Calculated properties

With r²SCAN, we obtain for YMgCu$_4$ (space group #216) a magnetic moment per atom of 0.0 μB/atom.

With r²SCAN+U, we obtain for manganese(III) oxide (Mn$_2$O$_3$) (space group #163) a magnetic moment per atom of 0.0 μB/atom.